Computed values

When a sheet of W3MoS8 [Cm] (2 layers) is calculated with LDA (remark: doubtful), the conduction band minimum below the vacuum level is 4.27 eV.